Calculated properties

| Formula | Space group | System | Functional | Remark | Result |
|---|---|---|---|---|---|
| hydroxylated α-Al2O3(0001), with 15.3 bridging OH per nm² | - | C atom (in C10H24N3W; bonded to N and 3 C; one of 2 alike) of the adsorbed product of the step O-H* + W(NtBu)2(NMe2)2 → O-W(NtBu)2(NMe2)* + HNMe2, coverage 0.73 per nm² | r2SCAN on r2SCAN+rVV10 geometries | the product may have lower forms | net Bader charge of the carbon atom in the ground state 0.49 e; QTAIM charge of C in the presence of the core hole, including the hole's charge -0.65 e; screening electrons gained by the adsorbate with the core hole (Bader count, which overstates charge transfer) 0.13; spread of the C 1s initial-state shifts across like atoms (highest minus lowest) 0.24 eV |
| (101) face of alpha-cristobalite SiO$_2$ carrying 4.9 hydroxyls per square nanometre as single silanols | - | C atom (in C8H17N2Ni; bonded to 3 H and C; 3.1 Å above the adsorbate-free surface's top heavy atom; one of 4 alike) of the adsorbed product of the step O-H* + Ni(iPr-amd)2 → O-Ni(iPr-amd)* + HiPr-amd (iPr-amd = N,N'-diisopropylacetamidinato), 0.61 nm⁻² coverage | r2SCAN on r2SCAN+rVV10 geometries | the product may have lower forms | net Bader charge of the carbon atom in the ground state -0.03 e; QTAIM charge of C in the presence of the core hole, including the hole's charge -1.08 e; screening electrons gained by the adsorbate with the core hole (Bader count, which overstates charge transfer) 0.09; spread of the C 1s initial-state shifts across like atoms (highest minus lowest) 0.82 eV |
| Ru(0001) with one fcc-bound H atom per top-layer Ru atom | - | C atom (in C12H31MoN4, which has no bond to the surface; bonded to 3 H and N; C-N 1.48 Å; one of 3 alike) of reacted Mo(NtBu)2(NMe2)2 (turned into C12H31MoN4 (with H from the slab, with no bond to the surface)), 0.63 nm⁻² coverage | r2SCAN on r2SCAN+rVV10 geometries | other products may be lower | net Bader charge of the carbon atom in the ground state 0.26 e; spread of the C 1s initial-state shifts across like atoms (highest minus lowest) 0.27 eV |
| unfunctionalized (0001) face of hexagonal La$_2$O$_3$ | - | C atom (bonded to 3 H and N; one of 6 alike) of intact adsorbed HfCp(NMe2)3, 0.83 nm⁻² coverage | r2SCAN on r2SCAN+rVV10 geometries | a little less sure, as it converged slowly | QTAIM charge of C in the presence of the core hole, including the hole's charge -0.76 e; screening electrons gained by the adsorbate with the core hole (Bader count, which overstates charge transfer) 0.14 |
| clean Pt(111) surface | - | C atom (in C9H15Pt; bonded to 3 H and Pt; 5.7 Å above the adsorbate-free surface's top heavy atom) of the adsorbed product of the step Pt(MeCp)Me3 → C9H15Pt* + H* (Pt(MeCp)Me3 dissociates at a C-H bond of the ring's methyl), 0.94 nm⁻² coverage | r2SCAN on r2SCAN+rVV10 geometries | the program warned about the relaxation's electronic state; the product may have lower forms; a charge-transfer final state, so the main line may lie higher | QTAIM charge of C in the presence of the core hole, including the hole's charge -1.06 e; screening electrons gained by the adsorbate with the core hole (Bader count, which overstates charge transfer) 0.79 |
| bare (100)-oriented germanium surface with asymmetric dimers in a primitive (2×2) pattern | - | C atom (in C9H17N2Zr; bonded to H, 2 C and Zr; one of 5 alike) of the adsorbed product of the step ZrCp(NMe2)3 → Zr(C5H5)(NMe2)2* + NMe2*, 0.78 nm⁻² coverage | r2SCAN on r2SCAN+rVV10 geometries | the product may have lower forms; less sure, as electrons probably drifted into a level that the hole pulls down | QTAIM charge of C in the presence of the core hole, including the hole's charge -1.28 e; screening electrons gained by the adsorbate with the core hole (Bader count, which overstates charge transfer) 0.32 |
| fluorinated monoclinic HfO2(-111), with 18.3 F per nm² | - | C atom (bonded to H, C and 2 Co) of intact adsorbed dicobalt hexacarbonyl tert-butylacetylene, coverage 0.76 per nm² | r2SCAN on r2SCAN+rVV10 geometries | the surface is metastable, as it has a lower form; a bond of the surface opens; less sure, as electrons probably drifted into a level that the hole pulls down | QTAIM charge of C in the presence of the core hole, including the hole's charge -1.22 e; screening electrons gained by the adsorbate with the core hole (Bader count, which overstates charge transfer) 0.05 |
| TiN(111), with a full layer of NH in the places of the next N | - | C atom (bonded to 3 H and C; one of 2 alike) of intact adsorbed AlMe2(OiPr), coverage 1.08 per nm² | r2SCAN on r2SCAN+rVV10 geometries | an idealized termination | net Bader charge of the carbon atom in the ground state 0.02 e |
| bare MgO(100) | - | C atom (in a molecule with no bond to the surface; bonded to 3 H and Si; one of 6 alike) of intact adsorbed SiMe3(NHSiMe3), coverage 0.71 per nm² | r2SCAN on r2SCAN+rVV10 geometries | - | net Bader charge of the carbon atom in the ground state -0.68 e; QTAIM charge of C in the presence of the core hole, including the hole's charge -1.40 e; screening electrons gained by the adsorbate with the core hole (Bader count, which overstates charge transfer) 0.09; spread of the C 1s initial-state shifts across like atoms (highest minus lowest) 0.08 eV |
| clean Ta(110) surface | - | C atom (bonded to 3 H and Si; one of 3 alike) of intact adsorbed SiMe3(NMe2), 0.81 nm⁻² coverage | r2SCAN on r2SCAN+rVV10 geometries | - | net Bader charge of the carbon atom in the ground state -0.71 e; spread of the C 1s initial-state shifts across like atoms (highest minus lowest) 0.36 eV |
| clean Cu(111) surface | - | C atom (bonded to 2 H and 2 C) of intact adsorbed (3-aminopropyl)triethoxysilane, 0.67 nm⁻² coverage | r2SCAN on r2SCAN+rVV10 geometries | - | net Bader charge of the carbon atom in the ground state 0.03 e; QTAIM charge of C in the presence of the core hole, including the hole's charge -1.06 e; screening electrons gained by the adsorbate with the core hole (Bader count, which overstates charge transfer) 0.34 |
| β-Si3N4(0001) with 6.0 NH2 and 6.0 NH per nm² | - | C atom (in C6H14O3V; bonded to H, O and 2 C; one of 2 alike) of the adsorbed product of the step N-H* + VO(OiPr)3 → N-VO(OiPr)2* + iPrOH, coverage 0.67 per nm² | r2SCAN on r2SCAN+rVV10 geometries | the product may have lower forms | net Bader charge of the carbon atom in the ground state 0.52 e; QTAIM charge of C in the presence of the core hole, including the hole's charge -0.56 e; screening electrons gained by the adsorbate with the core hole (Bader count, which overstates charge transfer) 0.15; spread of the C 1s initial-state shifts across like atoms (highest minus lowest) 0.11 eV |
| 4H-SiC | P6$_3$mc | C self-interstitial complexed with substitutional Sc on the Si site (C$_\text{i}$–Sc$_\text{Si}$), 4H, Q = -1, Si–C bonds of 1.88–1.89 Å (4 bonds) at the Si site and 1.89 Å (4 bonds) at the C site | r2SCAN meta-GGA | - | Bader charge of one C atom 2.9 Å from the defect center -2.68 e; C Bader charge (mean of 2 atoms, 3.2 Å from defect centre) -2.71 e; Si Bader charge (mean of 2 atoms, 3.5 Å from defect centre) 2.75 e; Si Bader charge (mean of 2 atoms, 3.6 Å from defect centre) 2.73 e; Bader charge of one C atom 3.7 Å from the defect center -2.70 e; Bader charge of one Si atom 3.9 Å from the defect center 2.73 e |